Calculations on FeBi₃O₇ (space group P2₁) with Meep, on r2SCAN+U with the gap of HSE06 yield a wire-grid PER at 365 nm of 9.2 dB and a 365 nm transmittance as a wire-grid polarizer of 79 %. With Meep, on r2SCAN with the gap of HSE06, we obtain for Ir₂Ba₃LiO₉ (space group P6₃/mmc) a wire-grid PER at 365 nm of 6.7 dB and a 365 nm transmittance as a wire-grid polarizer of 72 %. Calculations on ZnSc₂N (space group Cmcm) with Meep, on r2SCAN yield a wire-grid PER at 365 nm of 17.8 dB and a 365 nm transmittance as a wire-grid polarizer of 64 %. Calculations on LaBaO (space group P4/nmm) with Meep, on r2SCAN yield a wire-grid PER at 365 nm of 5.2 dB and a 365 nm transmittance as a wire-grid polarizer of 50 %. With Meep, on r2SCAN, we obtain for Ti2FeRu2Rh3B2 (space group Pbam) a wire-grid PER at 365 nm of 38.1 dB and a 365 nm transmittance as a wire-grid polarizer of 67 %. Calculations on Sc₃LiO₄ (space group Pm3̄m) with Meep, on r2SCAN yield a wire-grid PER at 365 nm of -0.3 dB and a 365 nm transmittance as a wire-grid polarizer of 67 %. Calculations on Mo₂Y₅O₁₂ (space group C2/m) with Meep, on r2SCAN with the gap of HSE06 yield a wire-grid PER at 365 nm of 0.1 dB and a 365 nm transmittance as a wire-grid polarizer of 96 %. With Meep, on r2SCAN, we obtain for LiTi4N5 (space group C2/m) a wire-grid PER at 365 nm of 20.2 dB and a 365 nm transmittance as a wire-grid polarizer of 69 %. With Meep, on r2SCAN+rVV10 with the gap of HSE06, we obtain for SnMgBi₂O₆ (space group R3) a wire-grid PER at 365 nm of 0.3 dB and a 365 nm transmittance as a wire-grid polarizer of 96 %. Calculations on NiScB₄ (space group Pbam) with Meep, on r2SCAN yield a wire-grid PER at 365 nm of 29.2 dB and a 365 nm transmittance as a wire-grid polarizer of 65 %. Calculations on Cr₃RbS₅ (space group C2/m) with Meep, on r2SCAN with the gap of HSE06 yield a wire-grid PER at 365 nm of 18.7 dB and a 365 nm transmittance as a wire-grid polarizer of 72 %. With Meep, on r2SCAN+D4, we obtain for Sb₂TeSe₅ (space group Cmcm) a wire-grid PER at 365 nm of 25.4 dB and a 365 nm transmittance as a wire-grid polarizer of 65 %. With Meep, on r2SCAN, we obtain for Hf₃Sc₂N₄ (space group P3̄m1) a wire-grid PER at 365 nm of 11.6 dB and a 365 nm transmittance as a wire-grid polarizer of 71 %. Calculations on V4O5(PO4)2 (space group P1) with Meep, on r2SCAN+U with the gap of HSE06 yield a wire-grid PER at 365 nm of 4.8 dB and a 365 nm transmittance as a wire-grid polarizer of 85 %. Calculations on OsYB₂ (space group Pnma) with Meep, on r2SCAN yield a wire-grid PER at 365 nm of 30.7 dB and a 365 nm transmittance as a wire-grid polarizer of 65 %. Calculations on Co6Zn5In (space group P2/m) (gap: HSE06, wavelength: 365, period: 100, width: 30, height: 150) with Meep, on r2SCAN yield a wire-grid PER at 365 nm of 28.5 dB and a 365 nm transmittance as a wire-grid polarizer of 65 %.